Calculated properties

Crystal  Case  Theory  Remark  Result
Ru(0001), with a quarter layer of O in hcp hollows (2×2)  reaction Hf(MeCp)2Me(OMe) → Hf(MeCp)2(OMe)* + Me* (Hf(MeCp)2Me(OMe) = methoxo(methyl)bis(methylcyclopentadienyl)hafnium), 1.01 nm² cell  optB88-vdW//r2SCAN+rVV10  r2SCAN+rVV10 missed its lab check on barriers; a lower path may exist; crowded by its periodic images  E_a from the adsorbed state 0.13 eV; transition-state energy relative to the separated reactants -1.39 eV
a-Si3N4 with an areal density of 4.3 per nm² for NH2 and 4.3 per nm² for NH  reaction [C8H17O3P]H* + Hf(NMe2)4 → [C8H17O3P]Hf(NMe2)3* + HNMe2 (Hf(NMe2)4 = tetrakis(dimethylamido)hafnium) at a full inhibitor layer of octylphosphonic acid (bound by OctPO3H2 + NH2* → PC8H18O3* + NH3; 4.3 per nm²), less one molecule per cell,, surface cell area 1.16 nm²  HSE06-D3(BJ)//r2SCAN+rVV10  not checked against measurements; its edge-sharing tetrahedra may be unusually reactive; one patch of a glass that a learned potential made; the reference layer relaxed to a lower form; the slab has a lower form  reaction energy with the products still adsorbed, referenced to the separated reactants -0.15 eV; overall reaction energy, separated reactants to separated products 0.39 eV
bare Mo(110)  WCl5 adsorbed, 1.12 nm² cell  rev-vdW-DF2//r2SCAN+rVV10  this method missed its lab check on desorption  energy of molecular adsorption, with negative values meaning bound -5.65 eV
adsorbate-free Si(100) with dimers buckled in a p(2×2) pattern relative to a-HfO2 (OH coverage 6.7 nm⁻²)  initial uptake of B2H6 with no inhibitor, precursor pressure of 10 Pa  transition-state theory on HSE06-D3(BJ)//r2SCAN+rVV10 (no better than guessing on published processes)  r2SCAN+rVV10 missed its lab check on sticking probabilities; first steps on ideal surfaces, not a film's selectivity; one patch of a glass that a learned potential made; the limits are for a further step that takes 1 s or no time; this approach missed its lab check on selectivity; uptake on HfO2 may be too low; uptake on bare Si may be too low  lower bound on log10 of the ratio of the uptake rate on bare Si to that on HfO2 at 400 °C 3.8; lower bound on log10 of the ratio of the uptake rate on bare Si to that on HfO2 at 500 °C 1.8; lower bound on log10 of the ratio of the uptake rate on bare Si to that on HfO2 at 600 °C 0.3; upper limit of log10 selectivity (ratio of uptake rates) for bare Si over HfO2 at 400 °C 5.2; upper limit of log10 selectivity (ratio of uptake rates) for bare Si over HfO2 at 500 °C 4.7; upper limit of log10 selectivity (ratio of uptake rates) for bare Si over HfO2 at 600 °C 4.2
clean TiC(100)  reaction HfCp(NMe2)3 → Hf(NMe2)3* + C5H5* (HfCp(NMe2)3 = (cyclopentadienyl)tris(dimethylamido)hafnium), surface cell area 1.21 nm²  r2SCAN+rVV10  this method missed its lab check on barriers; a higher saddle may lie on the way; a structure isn't fully relaxed; the saddle covers only part of the step  E_a from the adsorbed state 1.20 eV; transition-state energy relative to the separated reactants -0.44 eV
a-HfO2 (6.7 OH/nm²)  reaction O-H* + HfCpCl3 → O-Hf(C5H5)Cl2* + HCl (HfCpCl3 = trichloro(cyclopentadienyl)hafnium) at a full inhibitor layer of aniline (bound by aniline + OH* → C6H6N* + H2O; 4.2 per nm²), less one molecule per cell,, cell footprint 1.19 nm², gas pressure set to 10 Pa  transition-state theory on optB88-vdW//r2SCAN+rVV10  not checked against measurements; from a constrained structure, not a true saddle; one patch of a glass that a learned potential made; the true top may be higher; with estimated vibrations  log k (base 10, k in s⁻¹) for the surface reaction from the adsorbed state at 250 °C 1.6
pristine amorphous Al2O3  bis(ethylcyclopentadienyl)ruthenium adsorbed on a full inhibitor layer of aniline (bound by aniline → C6H6N* + H*; 2.7 per nm²), less one molecule per cell,, cell footprint 1.11 nm², gas pressure set to 10 Pa  transition-state theory on r2SCAN+rVV10  not checked against measurements; crowded by its periodic images; one patch of a glass that a learned potential made; with estimated vibrations  log10 of the equilibrium site occupancy (fraction of sites) by the intact molecule at 250 °C, neglecting reactions -2.7
clean RuO2(110)  reaction HfCl4 → HfCl3* + Cl* at a full inhibitor layer of aniline (bound by aniline → C6H6N* + H*; 1.7 per nm²), surface cell area 1.18 nm²  optB88-vdW//r2SCAN+rVV10  not checked against measurements; its electronic state is in doubt; r2SCAN+rVV10's magnetism here may be an artefact; the inhibitors move aside, over an unknown barrier  reaction energy with the products still adsorbed, referenced to the separated reactants -3.05 eV
amorphous SiO2 with 4.1 OH per nm²  reaction O-H* + Ru(EtCp)2 → O-Ru(EtCp)* + EtCpH (Ru(EtCp)2 = bis(ethylcyclopentadienyl)ruthenium) at a full inhibitor layer of 1,3-dimethylimidazol-2-ylidene (bound by IMe + H* → C5H9N2*; 0.7 per nm²), 1.45 nm² cell, gas at 10 Pa  transition-state theory on ωB97M-V//r2SCAN+rVV10  not checked against measurements; one patch of a glass that a learned potential made; the slab has a lower form; with estimated vibrations  base-10 logarithm of the product desorption rate constant in s⁻¹ at 250 °C 5.2
bare TiN(100)  reaction [CH3O]* + Mo(CO)6 → [CH3O]Mo(CO)5* + CO at a full inhibitor layer of trimethoxy(phenyl)silane (bound by SiPh(OMe)3 → SiC8H11O2* + CH3O*; 1.1 per nm²), 1.78 nm² cell  r2SCAN+rVV10  an unconfirmed saddle  Bader charge on the reacting O atom in the transition state -1.17 e; Bader charge on the reacting Mo atom in the transition state 1.48 e; Bader charge on the reacting C atom in the transition state 0.73 e
native cobalt oxide, modelled as wurtzite CoO(0001) with 5.7 bridging OH/nm²  reaction O-H* + Ru(tmm)(CO)3 → O-Ru(CO)3(tmm·H)* (Ru(tmm)(CO)3 = tricarbonyl(trimethylenemethane)ruthenium) at a full inhibitor layer of aniline (bound by aniline + OH* → C6H6N* + H2O; 3.6 per nm²), less one molecule per cell,, cell footprint 1.40 nm², gas pressure set to 10 Pa  transition-state theory on optB88-vdW//r2SCAN+rVV10  not checked against measurements; a higher saddle may lie on the way; an unconfirmed saddle; other bonds change too; the product can fall back, so it assumes a further step that takes 1 s; this method nearly closes the oxide's gap; with estimated vibrations  log10 of net reaction events per site per second at 150 °C, disregarding competing reactions -10.9; log10 of net reaction events per site per second at 250 °C, disregarding competing reactions -11.5; log10 of net reaction events per site per second at 350 °C, disregarding competing reactions -11.8
Cu2O(100) with 5.6 bridging OH per nm² (a model of copper's native oxide), carrying the product of O-H* + RuCpEt(CO)2 → O-RuEt(CO)2* + CpH  H2 adsorbed, surface cell area 1.43 nm²  r2SCAN+rVV10  the precursor's own reaction is doubtful  d_min(H_molecule–Cu_surface) 2.94 Å; total Bader charge of the adsorbed molecule -0.01 e
hydroxylated hexagonal La2O3(0001) slab with a surface OH concentration of 10.0 nm⁻²  reaction Ru(dmbd)(CO)3 → Ru(dmbd)(CO)2* + CO (Ru(dmbd)(CO)3 = tricarbonyl(2,3-dimethylbutadiene)ruthenium), cell footprint 1.20 nm², gas pressure set to 10 Pa  transition-state theory on HSE06-D3(BJ)//r2SCAN+rVV10  r2SCAN+rVV10 missed its lab check on sticking probabilities; a lower path may exist; the slab has a lower form; the surface has many forms, and lower ones may exist  log10 of net reaction events per site per second at 150 °C, disregarding competing reactions -8.7; log10 of net reaction events per site per second at 250 °C, disregarding competing reactions -7.3; log10 of net reaction events per site per second at 350 °C, disregarding competing reactions -6.4; log10 of net reaction events per site per second at 450 °C, disregarding competing reactions -5.7
clean (110) facet of W  reaction [C6H5N]H* + Mo(NMe2)4 → [C6H5N]Mo(NMe2)3* + HNMe2 (Mo(NMe2)4 = tetrakis(dimethylamido)molybdenum) at a full inhibitor layer of aniline (bound by aniline → C6H6N* + ½ H2; 2.7 per nm²), less one molecule per cell,, cell footprint 1.48 nm², gas pressure set to 10 Pa  transition-state theory on optB88-vdW//r2SCAN+rVV10  not checked against measurements; its electronic state is in doubt; with estimated vibrations  log10 of net reaction events per site per second at 150 °C, disregarding competing reactions -6.0; log10 of net reaction events per site per second at 250 °C, disregarding competing reactions -6.0; log10 of net reaction events per site per second at 350 °C, disregarding competing reactions -6.0
clean (0001) facet of Co  reaction Ru(tmm)(CO)3 → Ru(tmm)(CO)3* (between the inhibitors; Ru(tmm)(CO)3 = tricarbonyl(trimethylenemethane)ruthenium) at a full inhibitor layer of trimethoxy(propyl)silane (bound by Si(nPr)(OMe)3 → SiC6H15O3* + ½ H2; 1.4 per nm²), surface cell area 1.47 nm²  rev-vdW-DF2//r2SCAN+rVV10  not checked against measurements  reaction energy with the products still adsorbed, referenced to the separated reactants -2.17 eV
clean (111) facet of Cu  tetrakis(dimethylamido)hafnium adsorbed on a full inhibitor layer of isopropanol (bound by iPrOH → C3H7O* + ½ H2; 3.4 per nm²), less one molecule per cell,, surface cell area 1.48 nm²  rev-vdW-DF2//r2SCAN+rVV10  not checked against measurements  energy of molecular adsorption, with negative values meaning bound -0.77 eV
bare c-TaN(100) (distorted)  tetrakis(dimethylamido)hafnium adsorbed on a full inhibitor layer of aniline (bound by aniline → C6H6N* + ½ H2; 3.9 per nm²), cell footprint 1.54 nm², gas pressure set to 10 Pa  transition-state theory on optB88-vdW//r2SCAN+rVV10  not checked against measurements; its electronic state is in doubt; the ideal slab's distortion is peculiar to this cell; with estimated vibrations  log10 of the equilibrium site occupancy (fraction of sites) by the intact molecule at 250 °C, neglecting reactions -6.8
hydroxylated monoclinic ZrO2(-111) (4.5 bridging OH per nm²) bearing the product of O-H* + MoOCl4 → O-MoOCl3* + HCl  reaction MoOCl3* + H2 → MoHOCl2* + HCl, surface cell area 1.33 nm²  r2SCAN+rVV10  -  d_TS(H–Cl) of the bond formed in the reaction 1.40 Å; d_TS(Mo–H) of the bond formed in the reaction 1.77 Å; H-H distance at the transition state, for a bond that the reaction breaks 1.17 Å; Mo–Cl separation at the saddle point for the bond that breaks 2.94 Å; minimum possible magnitude of the transition state's imaginary frequency 66 cm⁻¹; ΔE_ZPE of the transition state with respect to the isolated reactants 0.10 eV
amorphous MoO3 with 4.1 OH per nm² (a model of molybdenum's native oxide)  reaction [C4H10O3P]* + Ru(tmm)(CO)3 → [C4H10O3P]Ru(tmm)(CO)2* + CO (Ru(tmm)(CO)3 = tricarbonyl(trimethylenemethane)ruthenium) at a full inhibitor layer of butylphosphonic acid (bound by BuPO3H2 + OH* → PC4H10O3* + H2O; 3.4 per nm²), 1.46 nm² cell, gas at 10 Pa  transition-state theory on optB88-vdW//r2SCAN+rVV10  not checked against measurements; an unconfirmed saddle; one patch of a glass that a learned potential made; with estimated vibrations  Arrhenius activation energy E_a with the adsorbed state as initial state, T = 250 °C 1.75 eV; log k (base 10, k in s⁻¹) for the surface reaction from the adsorbed state at 250 °C -2.9; log k_b (base 10, backward reaction, s⁻¹) at 250 °C 9.1; log10 of the reaction probability at 250 °C -14.6
2×1-reconstructed Si(100) with both atoms of each dimer terminated by one Cl apiece  reaction Ru(PhEt)(Et-chd) → Ru(PhEt)* + Et-chd (Ru(PhEt)(Et-chd) = (1-ethyl-1,4-cyclohexadiene)(ethylbenzene)ruthenium), cell footprint 1.18 nm², gas pressure set to 10 Pa  transition-state theory on optB88-vdW//r2SCAN+rVV10  r2SCAN+rVV10 missed its lab check on sticking probabilities; a lower path may exist; a spin crossing wasn't calculated; an electron probably moves on adsorption; crowded by its periodic images  log10 of net reaction events per site per second at 150 °C, disregarding competing reactions -13.4; log10 of net reaction events per site per second at 250 °C, disregarding competing reactions -10.9; log10 of net reaction events per site per second at 350 °C, disregarding competing reactions -9.2; log10 of net reaction events per site per second at 450 °C, disregarding competing reactions -7.9
clean (111) facet of Pt  reaction C5H4N* + H2O → pyridine + OH* at a full inhibitor layer of pyridine (bound by pyridine → C5H4N* + ½ H2; 4.2 per nm²), cell footprint 1.67 nm², gas pressure set to 10 Pa  transition-state theory on optB88-vdW//r2SCAN+rVV10  r2SCAN+rVV10 missed its lab check on layers' densities and losses  Arrhenius activation energy E_a with the adsorbed state as initial state, T = 250 °C 1.55 eV; log k (base 10, k in s⁻¹) for the surface reaction from the adsorbed state at 250 °C -4.1; log k_b (base 10, backward reaction, s⁻¹) at 250 °C 8.0; −k_B d ln k_des/d(1/T) of the gaseous product at 250 °C 0.50 eV; base-10 logarithm of the product desorption rate constant in s⁻¹ at 250 °C 12.8; log10 of the reaction probability at 250 °C -16.9
amorphous Ta2O5 with 4.7 OH per nm²  tricarbonyl(trimethylenemethane)ruthenium adsorbed on a full inhibitor layer of butylphosphonic acid (bound by BuPO3H2 + OH* → PC4H10O3* + H2O; 4.7 per nm²), 1.27 nm² cell  transition-state theory on optB88-vdW//r2SCAN+rVV10  not checked against measurements; one patch of a glass that a learned potential made; the slab has a lower form; with estimated vibrations  base-10 logarithm of the rate constant for desorption of the intact molecule in s⁻¹ at 150 °C 10.3; base-10 logarithm of the rate constant for desorption of the intact molecule in s⁻¹ at 250 °C 11.7; base-10 logarithm of the rate constant for desorption of the intact molecule in s⁻¹ at 350 °C 12.6
bare Ir(111)  reaction RuCp2 → C10H9Ru* + H* (by C-H scission; RuCp2 = bis(cyclopentadienyl)ruthenium), 1.02 nm² cell  RPBE//r2SCAN+rVV10  not checked against measurements  annealed-surface reaction energy, separated reactants to adsorbed products 0.55 eV
Si0.5Ge0.5(100)-p(2×2) (bare surface, buckled dimers)  reaction Si3H8 → SiH2(SiH3)* + SiH3*, surface cell area 1.22 nm²  rev-vdW-DF2//r2SCAN+rVV10  r2SCAN+rVV10 missed its lab check on barriers; a higher saddle may lie on the way; a lower path may exist; an unconfirmed saddle; one random arrangement of the alloy  E_a from the adsorbed state 0.34 eV; transition-state energy relative to the separated reactants -0.37 eV